Computed values

1. Cl substituting for Si at the metastable form of the coincidence interface of tetragonal MoSi2(110) with O-terminated α-quartz SiO2(0001), substituting for Si 0.2 Å from the interface plane, towards the SiO2, one solute atom per 1.59 nm², matched at 9:7 surface cells, rotated by 19°, SiO2 strained by 4.4% and 4%: r²SCAN (remark: not checked against measurements; an idealized interface, with no sites tried inside the SiO2; the partner has distorted; the clean interface may be only metastable; the host has moments that may be an artifact; the solute relaxes over 1 Å off that site) solute binding energy relative to a substitutional site in bulk MoSi2, negative if bound -4.47 eV
2. NbAs (I4_1md), shear displacement by [1-10] across the (112) plane, interplanar spacing 1.89 Å at the slip plane: r²SCAN modulus of the Burgers vector for this slip 4.891 angstrom
3. gas-phase dissociative ionization e⁻ + SbCl2(OEt) → SbCl(OEt) + Cl⁺ + 2 e⁻: PBE0-D3(BJ)//ωB97X-D3(BJ) (remark: not checked against measurements) thermochemical threshold E_th(0 K) 16.52 eV
4. clean Cu(111), reaction Hf(NEtMe)4 → Hf(NEtMe)3* + NEtMe* (Hf(NEtMe)4 = tetrakis(ethylmethylamido)hafnium) at a full inhibitor layer of acetylacetone (enol) (bound by Hacac → C5H7O2* + ½ H2; 2.7 per nm²), less one molecule per cell,, in-plane cell area 1.48 nm²: rev-vdW-DF2//r2SCAN+rVV10 (remark: not checked against measurements; the inhibitors move aside, over an unknown barrier) ΔE_rxn (separated reactants → adsorbed products) 0.68 eV
5. elementary step CH2CHC* + * → CHCHC* + H* on Ni(111): harmonic transition-state theory on r2SCAN+rVV10//rev-vdW-DF2 (remark: the same calculation in rev-vdW-DF2 missed its lab check on barriers) log10(k_f/s⁻¹) at 200 °C 9.9, log10(k_f/s⁻¹) at 300 °C 10.4, log10(k_f/s⁻¹) at 400 °C 10.8, log10 of the reverse reaction rate per site in s⁻¹ at unit coverages and 300 °C 8.5
6. AlSb, O interstitial (O_i), N_defect = 1e20 cm^-3, charge state -2, free-carrier scattering omitted: PBEsol (partly with r2SCAN force constants) + T-matrix and Boltzmann transport (remark: the same calculation in r2SCAN missed its lab check on dopants that give free carriers; the defect's scattering is probably a little low) mean phonon-defect scattering rate τ⁻¹ at a frequency of 0.5 THz 0.18 ns⁻¹, mean phonon-defect scattering rate τ⁻¹ at a frequency of 1 THz 4.0 ns⁻¹, mean phonon-defect scattering rate τ⁻¹ at a frequency of 1.5 THz 71 ns⁻¹, mean phonon-defect scattering rate τ⁻¹ at a frequency of 2 THz 110 ns⁻¹, mean phonon-defect scattering rate τ⁻¹ at a frequency of 3 THz 150 ns⁻¹
7. [Mg(NH3)(OH)(H2O)4]+ (solvent: water), octahedral structure, 2S + 1 = 1: ωB97M-V/SMD//B3LYP-D4 with no outer waters E_HOMO -9.854 eV, ε_LUMO (orbital may be diffuse) 0.483 eV, continuum-model energy of solvation -360.3 kJ/mol, magnitude of the dipole moment with the center of mass as origin 8.47 D
8. β-Si3N4(0001) functionalized with NH2 at 6.0/nm² and NH at 6.0/nm², band of the N-H stretch of weakly hydrogen-bonded NH2 bonded to Hf and Si (one mode per cell) at the reacting site before the step N-HfCl3* + NH3 → N-HfCl2(NH2)* + HCl (earlier: HfCl4 binds at N-H and loses Cl as HCl), 1.5 nm² per periodic cell: r2SCAN+rVV10 (remark: not checked against measurements) IR intensity per cell with the field normal to the surface 30 km/mol
9. unsupported 6-cation-layer (010) slab cleaved from ferroelectric o-HfO2 (Pca21), polar c axis, coverage of 1 NH3 per 26 Å² on each face: r2SCAN+rVV10 (remark: not checked against measurements) σ_surf along the 5.04 Å cell vector (tension-positive convention) -2.89 N/m, in-plane surface stress normal to the 5.04 Å lattice vector (positive = tensile) 1.09 N/m, shear surface stress along the 5.04 Å cell edge (absolute value) 0.74 N/m
10. Ti substitutional at the Pt site of freestanding single-layer 1T-PtSe2: HSE (remark: such sites, shapes and spins missed their lab check) M_tot (spin only, q = +1) 1 μB, nearest-neighbor distance of the Ti atom (to Se) in the +1 charge state 2.44 angstrom, Bader (QTAIM) charge of the Ti atom, q = +1 1.74 e, M_tot (spin only, q = 0) 0.0 μB, nearest-neighbor distance of the Ti atom (to Se) in the 0 charge state 2.48 angstrom, Bader (QTAIM) charge of the Ti atom, q = 0 1.79 e
11. trigonal YOF, Ta interstitial (Ta_i), at the chemical-potential limit giving the lowest formation energy, Δμ(Ta) = 0 eV (elemental reference): r2SCAN with HSE06 band edges (remark: a lower state may be missing; an unsure finite-size correction; not checked against measurements) formation energy in the +5 charge state with the Fermi level at the valence band maximum -10.57 eV, formation energy in the +4 charge state with the Fermi level at the valence band maximum -8.01 eV, formation energy in the +3 charge state with the Fermi level at the valence band maximum -5.79 eV, ΔH_f (E_F = E_VBM + E_g/2) 4.17 eV
12. α-cristobalite SiO2(101) surface with a single-silanol density of 4.9 nm⁻², reaction O-Sn(NMe2)3* + H → O-Sn(NMe2)2* + HNMe2 (ligand's removal by a hydrogen atom; following O-H* + Sn(NMe2)4 → O-Sn(NMe2)3* + HNMe2; the grafted Sn is bonded to one O of the surface), in-plane supercell area 1.63 nm²: RPBE//r2SCAN+rVV10 (remark: not checked against measurements; a barrierless path may exist; a lower path may exist; the surface has already gained unpaired spins) activation energy from the adsorbed state 0.68 eV, overall kinetic barrier for reaction and desorption (largest cumulative climb between any state and a later one) 0.68 eV
13. splitting of a free InBr2 molecule into neutral InBr and Br fragments: r2SCAN-D4//ωB97X-D3(BJ) (remark: not checked against measurements) bond dissociation energy (BDE) at 0 K 1.66 eV
14. bare Si(100), with buckled dimers (p(2×2)) versus dried amorphous SiO2, with strained, exposed Si and 1.4 free OH per nm², initial uptake of BCl3 with no inhibitor, precursor partial pressure 10 Pa: transition-state theory on r2SCAN+rVV10 (no better than guessing on published processes) (remark: this method missed its lab check on sticking probabilities; first steps on ideal surfaces, not a film's selectivity; one patch of a glass that a learned potential made; the limits are for a further step that takes 1 s or no time; the slab has a lower form; this approach missed its lab check on selectivity; uptake on bare Si may be too high) lower limit of the log10 uptake rate ratio (bare Si to dried SiO2) at 500 °C 0.7, lower limit of the log10 uptake rate ratio (bare Si to dried SiO2) at 600 °C -0.9, upper limit of log10 S at 500 °C (S = uptake rate on bare Si divided by that on dried SiO2) 4.4, upper limit of log10 S at 600 °C (S = uptake rate on bare Si divided by that on dried SiO2) 5.7
15. Al3Sc (Pm-3m), interstitial Al: PBEsol + transition-state theory with r2SCAN vibrations (remark: the same calculation in r2SCAN missed its lab check on diffusion in compounds; the barrier is too low for transition-state theory; no saddle was resolved above the path's highest minimum; the saddle point is unconfirmed) log10 D_d (D_d in cm²/s, diffusivity of the defect itself, T = 300 °C) -4.2
16. bulk LaF3 (P-3c1), etch reaction LaF3(s) + 3 HCl(g) → LaCl3(g) + 3 HF(g): HSE06-D3(BJ)//r2SCAN+rVV10 (remark: only r2SCAN+rVV10 has a lab check's verdict) energy change of the overall reaction per etched atom 4.36 eV
17. the reaction CH2OH* → HCHO* + H* on Ir(111): harmonic transition-state theory on optB88-vdW//rev-vdW-DF2 (remark: the same calculation in rev-vdW-DF2 missed its lab check on barriers) log10(k_f/s⁻¹) at 200 °C 6.8, log10(k_f/s⁻¹) at 300 °C 7.8, log10(k_f/s⁻¹) at 400 °C 8.6, log10 of the reverse reaction rate per site in s⁻¹ at unit coverages and 300 °C 7.1
18. Si–N bond scission by aqueous HF/H3PO4 in the SiN_x model cluster Si(NH2)3-NH2, 3 extra explicit H2O, [preassociated etchant] = 1 M, associative mechanism: PBE0-D3(BJ)/SMD//B3LYP-D4 (remark: this method missed its lab check; ωB97M-V's Si-N barriers are far below those from measured etch rates) ΔG‡ at 25 °C (maximum rise in G from the reactants or any prior on- or off-path minimum) 109.7 kJ/mol, log₁₀(k_TST/s⁻¹) per bond (25 °C, [preassociated etchant] = 1 M) -6.4
19. polar orthorhombic HfO2 (space group 29) with cation-site Ba at 3.12% and compensating O vacancies on 1.56% of the O sublattice, film orientation (001), biaxial strain +2%, one Hf31BaO63 SQS, switching path: uniform, polar ↔ spacer layer swap: r2SCAN+rVV10 V/N_cation at the transition state 34.62 Å3, calculated band gap (at the transition state) 4.4 eV
20. the gas-phase dissociation Hf(NMe2)2(OEt) → Hf(NMe2)2 + OEt: r2SCAN-D4//ωB97X-D3(BJ) (remark: not checked against measurements; a structure keeps a stray imaginary mode) bond dissociation energy (BDE) at 0 K 5.12 eV
21. reaction CoCp2* + H* → Co(Cp)* + CpH* on Al/Co-terminated CoAl(110): rev-vdW-DF2 (remark: this method missed its lab check; the program warned about an electronic state; the path may rise further; a lower path, on which other bonds change too, may exist; only an estimate, as no saddle converged) E_a relative to separately adsorbed reactants 1.50 eV
22. unsupported 8-cation-layer (101) slab cleaved from ferroelectric o-Hf0.5Zr0.5O2 (Pca21), polarization along c, alternating Hf and Zr planes, 3 O replaced by NH per 37 Å² cell on each surface: r2SCAN+rVV10 (remark: the same calculation in HSE06 missed its lab check; it may have no barrier to the lower form; sensitive to the arrangement of H; only metastable; the k-mesh can miss a band edge) ionization energy from the bulk VBM at the positive polar surface 5.12 eV, bulk-referenced ionization potential of the negatively polarized surface 6.95 eV
23. [V(H2O)6]³⁺ complex in water, octahedrally coordinated, triplet spin state: ωB97M-V/SMD//B3LYP-D4 with no outer waters lowest V–H2O bond order (Wiberg) 0.39, max. WBI(V–OH2) 0.40
24. dissociative electron attachment to gas-phase SF2Br yielding Br⁻ and SF2: ωB97M-V//ωB97X-D3(BJ) (remark: not checked against measurements) thermochemical threshold E_th(0 K) -2.79 eV